Simulation summary

crystal, case, method, remark, result
GaAlAs2 (P-4m2) with Si on 6.25% of the As sites (1.4×10²¹ cm⁻³), "ordered alloy, periodic array of neutral dopants, at the undoped r2SCAN lattice, no spin-orbit coupling", HSE06 on r2SCAN geometries, not checked against measurements, doping-induced energy shift of the bottom level of the split CB edge manifold 0.045 eV; spectral weight of the lowest sublevel of the split CBM 50 %; energy of the second-lowest split conduction-band-edge level in the doped crystal relative to the undoped edge 0.156 eV; spectral weight of the second-lowest sublevel of the split CBM 48 %
"2H-WSe2:Ge (P63/mmc, [Ge] = 6.7×10²⁰ cm⁻³, 2.08% of Se sites)", "ordered uncharged dopants in a bulk layered crystal, r2SCAN+rVV10-optimized lattice of the undoped material, spin-orbit effects ignored", TASK on r2SCAN+rVV10 geometries, not checked against measurements, doping-induced energy shift of the bottom level of the split CB edge manifold -0.066 eV; spectral weight of the lowest sublevel of the split CBM 29 %; energy of the second-lowest split conduction-band-edge level in the doped crystal relative to the undoped edge 0.033 eV; spectral weight of the second-lowest sublevel of the split CBM 60 %
4H-SiC (space group P6₃mc) with 1.56% of the Si atoms replaced by Mg (7.6×10²⁰ cm⁻³), "periodic neutral impurity centers of 3m symmetry, pseudo-cubic site with a first shell of 4 C, pristine r2SCAN lattice vectors, non-SOC calculation", TASK on r2SCAN geometries, "not checked against measurements; another form is close in energy, and other methods may prefer it", change in energy on doping of the lowest minority-spin level arising from the splitting of the conduction band edge 0.014 eV; spectral weight of the lowest level of the split conduction band edge (minority spin) 66 %; shift of the second-lowest minority-spin CBM-derived level upon doping 0.098 eV; minority-spin spectral weight of the second-lowest level of the split conduction band edge 32 %
"Tl-doped 4H-SiC (P6₃mc, 3.0×10²¹ cm⁻³, 6.25% of C sites substituted)", "uncharged dopants in a regular array, each on a hexagonal site next to 4 silicon atoms, r2SCAN lattice as before doping, 3m symmetry at the dopant, SOC ignored", r2SCAN, "not checked against measurements; the structure may be peculiar to so small a cell; another form is close in energy, and other methods may prefer it; the conduction band edge is ill-defined", doping-induced energy shift of the bottom level of the split CB edge manifold -2.759 eV; spectral weight of the lowest sublevel of the split CBM 10 %; energy of the second-lowest split conduction-band-edge level in the doped crystal relative to the undoped edge 0.014 eV; spectral weight of the second-lowest sublevel of the split CBM 13 %; doping-induced shift of the third-lowest CBM sublevel 0.284 eV; SW of the third-lowest conduction-band-edge sublevel 35 %
AlP (F-43m) with Te on 1.56% of the P sites (3.8×10²⁰ cm⁻³), "periodic array of neutral dopants, at the undoped r2SCAN lattice, no spin-orbit coupling", HSE06 on r2SCAN geometries, not checked against measurements, doping-induced energy shift of the bottom level of the split CB edge manifold -0.143 eV; spectral weight of the lowest sublevel of the split CBM 33 %; energy of the second-lowest split conduction-band-edge level in the doped crystal relative to the undoped edge -0.007 eV; spectral weight of the second-lowest sublevel of the split CBM 67 %
GaAlAs2 in the P-4m2 structure with 6.25% S occupancy of the As sublattice (1.4×10²¹ cm⁻³), "chemically ordered alloy, periodic neutral impurities, r2SCAN lattice of the undoped host, spin-orbit coupling neglected", LAK on r2SCAN geometries, not checked against measurements, doping-induced energy shift of the bottom level of the split CB edge manifold -0.229 eV; spectral weight of the lowest sublevel of the split CBM 47 %; energy of the second-lowest split conduction-band-edge level in the doped crystal relative to the undoped edge -0.069 eV; spectral weight of the second-lowest sublevel of the split CBM 49 %
F-43m AlP containing 7.6×10²⁰ cm⁻³ of O_P defects (3.12% of P sites), "regular array of uncharged dopant atoms, r2SCAN-optimized cell of the undoped host, site point group 3m, spin-orbit effects omitted", r2SCAN, not checked against measurements, "change in energy on doping of the lowest minority-spin level arising from the splitting of the conduction band edge -0.230 eV; spectral weight of the lowest level of the split conduction band edge (minority spin) 21 %; shift of the second-lowest minority-spin CBM-derived level upon doping 0.044 eV; minority-spin spectral weight of the second-lowest level of the split conduction band edge 65 %; doping-induced energy shift of the 3rd-lowest sublevel of the split conduction band edge, minority spin 0.483 eV; w3 of the split conduction band minimum (minority spin) 12 %"